DFT results

With PBEsol, we obtain for rhombohedral Ag₂HN (space group R3m, No. 160) a density of states within about 0.2 eV of the Fermi level of 0.198 states/eV per atom and a mean Fermi velocity of 2.051 10⁵ m/s. Calculations on LaVS4 (space group P2/m) with PBE+D3(BJ) yield a density of states within about 0.2 eV of the Fermi level of 0.670 states/eV per atom, a spin polarisation near the Fermi level of 88.33 % and a largest spin moment on one atom of 1.651 μB. Calculations on trigonal ZrW₂MoN₄ (space group P3m1, No. 156) with LAK yield a density of states within about 0.2 eV of the Fermi level of 0.349 states/eV per atom. Calculations on LiCu2Al2 (space group P4/nmm) with PBE+D3(BJ) (remark: doubtful) yield a density of states within about 0.2 eV of the Fermi level of 0.406 states/eV per atom. Calculations on rock salt zirconium nitride with WC yield a density of states within about 0.2 eV of the Fermi level of 0.340 states/eV per atom and a mean Fermi velocity of 10.03 10⁵ m/s. With PBEsol, we obtain for orthorhombic AgAuSn₈ (space group C222, No. 21) (with the lattice vectors of NiAuSn₈) a density of states within about 0.2 eV of the Fermi level of 0.422 states/eV per atom. With PBEsol, we obtain for TiAlAs (space group Fdd2) (+2.4% biaxial strain in the (001) plane) a density of states within about 0.2 eV of the Fermi level of 0.374 states/eV per atom. Calculations on monoclinic HfPdSe₄ (space group P2/m, No. 10) with LDA (VWN) yield a density of states within about 0.2 eV of the Fermi level of 0.288 states/eV per atom. With r²SCAN+rVV10, we obtain for tetragonal BaSrPb₂O₆ (space group P4mm, No. 99) a density of states within about 0.2 eV of the Fermi level of 0.150 states/eV per atom. With r²SCAN+rVV10, we obtain for monoclinic CrNiAs₂Se₆ (space group C2, No. 5) a density of states within about 0.2 eV of the Fermi level of 0.277 states/eV per atom, a spin polarisation near the Fermi level of -10.48 % and a largest spin moment on one atom of 2.794 μB. With PBEsol, we obtain for Zr2NbRu3Si3 (space group Amm2) (-3% uniaxial strain along [010], other dimensions held) a density of states within about 0.2 eV of the Fermi level of 0.575 states/eV per atom, an energy relative to the unstrained cell of 16.38 meV/atom and a uniaxial stress, positive in tension of -11.90 GPa. Calculations on collapsed tetragonal CaFe2As2 (space group I4/mmm) with WC yield a density of states within about 0.2 eV of the Fermi level of 0.486 states/eV per atom. With LDA, we obtain for monoclinic WMo (space group P2/m, No. 10) (+1% (001) biaxial strain) a density of states within about 0.2 eV of the Fermi level of 0.535 states/eV per atom. Calculations on monoclinic VPtS₂Se₂ (space group C2/m, No. 12) with rVV10 yield a density of states within about 0.2 eV of the Fermi level of 0.426 states/eV per atom, a spin polarisation near the Fermi level of 67.31 % and a largest spin moment on one atom of 1.130 μB. With PBEsol, we obtain for monoclinic PdCu₅ (space group C2/m, No. 12) a density of states within about 0.2 eV of the Fermi level of 0.309 states/eV per atom. With revPBE, we obtain for trigonal FePtPd (space group P3m1, No. 156) (remark: not the ground state) a density of states within about 0.2 eV of the Fermi level of 0.761 states/eV per atom, a mean Fermi velocity of 4.590 10⁵ m/s, a spin polarisation near the Fermi level of -54.30 % and a largest spin moment on one atom of 3.120 μB. With PBEsol, we obtain for L12 NbCo3 (space group Pm-3m) a density of states within about 0.2 eV of the Fermi level of 0.998 states/eV per atom, a mean Fermi velocity of 2.619 10⁵ m/s, a shear modulus (Hill average) of 146.7 GPa, a Young's modulus (Hill average) of 371.1 GPa, an elastic constant C11 of 405.0 GPa and an elastic constant C12 of 192.0 GPa. Calculations on monoclinic C₇Sn (space group Cm, No. 8) with GFN1-xTB (tight binding) (remark: doubtful: it relaxed to a cell whose proportions differ from the given one's by over 8%) yield a density of states within about 0.2 eV of the Fermi level of 0.270 states/eV per atom, a shear modulus (Hill average) of 77.96 GPa, a Young's modulus (Hill average) of 197.6 GPa, a Poisson's ratio (Hill average) of 0.267, a longitudinal speed of sound in a polycrystal of 7.272 km/s and a transverse speed of sound in a polycrystal of 4.099 km/s. Calculations on hexagonal LaNi₂ (space group P6/mmm, No. 191) (with the lattice vectors of LaAg₂) with LDA yield a density of states within about 0.2 eV of the Fermi level of 1.470 states/eV per atom, a mean Fermi velocity of 1.621 10⁵ m/s and a largest spin moment on one atom of 0.000 μB. With LDA, we obtain for FePtB2 (space group Amm2) a density of states within about 0.2 eV of the Fermi level of 0.526 states/eV per atom, a mean Fermi velocity of 2.440 10⁵ m/s, a largest spin moment on one atom of 0.000 μB and a spin polarisation near the Fermi level of -24.06 %. With RPBE, we obtain for TiSi2NbC4 (space group P3m1) (-0.8% biaxial strain in the (0001) plane) a density of states within about 0.2 eV of the Fermi level of 0.320 states/eV per atom. Calculations on orthorhombic WHfO₄ (space group Cmmm, No. 65) (with the lattice vectors of WTiO₄) with PBE yield a density of states within about 0.2 eV of the Fermi level of 0.546 states/eV per atom. With LDA+U, we obtain for monoclinic Cu₂SnGeO₄ (space group Cm, No. 8) a density of states within about 0.2 eV of the Fermi level of 0.309 states/eV per atom. Calculations on hexagonal CrVSe₂Te₂ (space group P6̄m2, No. 187) (-1.5% (0001) biaxial strain) with rev-vdW-DF2 yield a density of states within about 0.2 eV of the Fermi level of 0.536 states/eV per atom, a spin polarisation near the Fermi level of -19.40 %, a largest spin moment on one atom of 0.730 μB, an energy relative to the unstrained cell of 4.090 meV/atom and a mean in-plane stress, positive in tension of -1.947 GPa.